Computed values

Within HSE06 hybrid DFT, Re on Si's site in 4H-SiC in P63mc (on the quasi-cubic site of Si, net spin 2 μB at charge +1 and 1 μB at charge 0) (remark: such values missed their lab check) is found to have a reorganization energy in charge state +1, from the optimized geometry of charge state 0 of 0.29 eV, a mean number of phonons emitted (Huang–Rhys factor) on relaxing in charge state +1 from the charge 0 geometry of 7.5, a 1D effective phonon energy ħΩ, charge +1, +1/0 CCD of 30 meV, a reorganization energy in charge state 0, from the optimized geometry of charge state +1 of 0.26 eV, a mean number of phonons emitted (Huang–Rhys factor) on relaxing in charge state 0 from the charge +1 geometry of 6.8 and a 1D effective phonon energy ħΩ, charge 0, +1/0 CCD of 28 meV.

Interstitial B in diamond cubic silicon in Fd-3m (net spin 0 μB at charge +1 and 1 μB at charge 0) was studied in DD-r2SCAN (remark: one charge is never the lowest (negative U); from an extrapolated curve; such values missed their lab check), where its reorganization energy in charge state 0, from the optimized geometry of charge state +1 equals 0.67 eV and its mean number of phonons emitted (Huang–Rhys factor) on relaxing in charge state 0 from the charge +1 geometry equals 31.

Interstitial Ag in beta-silicon nitride (net spin 1 μB at charge -2 and 0 μB at charge -3) was studied in HISS (remark: one charge is never the lowest (negative U); such values missed their lab check), where its reorganization energy in charge state -2, from the optimized geometry of charge state -3 equals 0.82 eV, its mean number of phonons emitted (Huang–Rhys factor) on relaxing in charge state -2 from the charge -3 geometry equals 12, its 1D effective phonon energy ħΩ, charge -2, -2/-3 CCD equals 56 meV, its reorganization energy in charge state -3, from the optimized geometry of charge state -2 equals 0.82 eV, its mean number of phonons emitted (Huang–Rhys factor) on relaxing in charge state -3 from the charge -2 geometry equals 12 and its 1D effective phonon energy ħΩ, charge -3, -2/-3 CCD equals 59 meV.

Pd replacing Ga in wurtzite gallium nitride (net spin 3 μB at charge 0 and 2 μB at charge -1) was studied in HSE06 hybrid DFT (remark: such values missed their lab check), where its reorganization energy in charge state 0, from the optimized geometry of charge state -1 equals 0.47 eV, its mean number of phonons emitted (Huang–Rhys factor) on relaxing in charge state 0 from the charge -1 geometry equals 9.2, its 1D effective phonon energy ħΩ, charge 0, 0/-1 CCD equals 43 meV, its reorganization energy in charge state -1, from the optimized geometry of charge state 0 equals 0.49 eV, its mean number of phonons emitted (Huang–Rhys factor) on relaxing in charge state -1 from the charge 0 geometry equals 9.7 and its 1D effective phonon energy ħΩ, charge -1, 0/-1 CCD equals 42 meV.

Zn on Si's site in Si2N2O in Cmc21 (net spin 2 μB at charge 0 and 1 μB at charge -1, in a metastable form at charge -1) was studied in r2SCAN meta-GGA (remark: from an extrapolated curve; such values missed their lab check), where its reorganization energy in charge state 0, from the optimized geometry of charge state -1 equals 0.53 eV and its mean number of phonons emitted (Huang–Rhys factor) on relaxing in charge state 0 from the charge -1 geometry equals 8.7.

The complex formed by interstitial H and B replacing Si in α-quartz silica in P3221 (net spin 1 μB at charge -1 and 0 μB at charge -2) was studied in r2SCAN meta-GGA (remark: one charge is never the lowest (negative U); it has rearranged away from the named sites; the pair isn't bound at some charges; such values missed their lab check), where its reorganization energy in charge state -1, from the optimized geometry of charge state -2 equals 2.41 eV and its reorganization energy in charge state -2, from the optimized geometry of charge state -1 equals 2.71 eV.

Within HISS, interstitial Ir in monoclinic hafnium oxide in P21/c (net spin 1 μB at charge +2 and 0 μB at charge +1) (remark: such values missed their lab check) is found to have a reorganization energy in charge state +2, from the optimized geometry of charge state +1 of 0.97 eV, a mean number of phonons emitted (Huang–Rhys factor) on relaxing in charge state +2 from the charge +1 geometry of 26, a 1D effective phonon energy ħΩ, charge +2, +2/+1 CCD of 30 meV, a reorganization energy in charge state +1, from the optimized geometry of charge state +2 of 1.04 eV, a mean number of phonons emitted (Huang–Rhys factor) on relaxing in charge state +1 from the charge +2 geometry of 27 and a 1D effective phonon energy ħΩ, charge +1, +2/+1 CCD of 32 meV.

Within DD-r2SCAN, Co replacing Zr in monoclinic zirconia in P21/c (net spin 5 μB at charge +2 and 4 μB at charge +1) (remark: the same atoms are lower as another defect; the spin is unsure; from an extrapolated curve; such values missed their lab check) is found to have a reorganization energy in charge state +2, from the optimized geometry of charge state +1 of 1.14 eV and a mean number of phonons emitted (Huang–Rhys factor) on relaxing in charge state +2 from the charge +1 geometry of 28.

Within HSE06 hybrid DFT, Cr replacing Al in α-alumina in R-3c (net spin 3 μB at charge 0 and 4 μB at charge -1) (remark: such values missed their lab check) is found to have a reorganization energy in charge state 0, from the optimized geometry of charge state -1 of 1.63 eV, a mean number of phonons emitted (Huang–Rhys factor) on relaxing in charge state 0 from the charge -1 geometry of 23, a 1D effective phonon energy ħΩ, charge 0, 0/-1 CCD of 64 meV, a reorganization energy in charge state -1, from the optimized geometry of charge state 0 of 1.66 eV, a mean number of phonons emitted (Huang–Rhys factor) on relaxing in charge state -1 from the charge 0 geometry of 25 and a 1D effective phonon energy ħΩ, charge -1, 0/-1 CCD of 59 meV.

Within r2SCAN meta-GGA, interstitial Ga in InGaZnO4 in P2/m (with its cations ordered, net spin 1 μB at charge +2 and 0 μB at charge +1, in a metastable form at charge +2) (remark: one charge is never the lowest (negative U); the same atoms are lower as another defect; from an extrapolated curve; such values missed their lab check) is found to have a reorganization energy in charge state +1, from the optimized geometry of charge state +2 of 0.52 eV and a mean number of phonons emitted (Huang–Rhys factor) on relaxing in charge state +1 from the charge +2 geometry of 11.

Substitutional Pt in diamond-cubic germanium in Fd-3m (net spin 1 μB at charge -1 and 0 μB at charge -2) was studied in HISS (remark: the spin is unsure; such values missed their lab check), where its reorganization energy in charge state -1, from the optimized geometry of charge state -2 equals 0.16 eV, its mean number of phonons emitted (Huang–Rhys factor) on relaxing in charge state -1 from the charge -2 geometry equals 14, its 1D effective phonon energy ħΩ, charge -1, -1/-2 CCD equals 11 meV, its reorganization energy in charge state -2, from the optimized geometry of charge state -1 equals 0.13 eV, its mean number of phonons emitted (Huang–Rhys factor) on relaxing in charge state -2 from the charge -1 geometry equals 14 and its 1D effective phonon energy ħΩ, charge -2, -1/-2 CCD equals 10 meV.

Within HISS, a vacant Ga site in beta-gallium oxide (on the Ga site with 4 O neighbours at a mean 1.84 Å, net spin 1 μB at charge 0 and 2 μB at charge -1, in a metastable form at charge 0) (remark: one charge is never the lowest (negative U); may be a broken-symmetry spin state; such values missed their lab check) is found to have a reorganization energy in charge state 0, from the optimized geometry of charge state -1 of 1.35 eV, a mean number of phonons emitted (Huang–Rhys factor) on relaxing in charge state 0 from the charge -1 geometry of 34, a 1D effective phonon energy ħΩ, charge 0, 0/-1 CCD of 34 meV, a reorganization energy in charge state -1, from the optimized geometry of charge state 0 of 1.65 eV, a mean number of phonons emitted (Huang–Rhys factor) on relaxing in charge state -1 from the charge 0 geometry of 38 and a 1D effective phonon energy ħΩ, charge -1, 0/-1 CCD of 39 meV.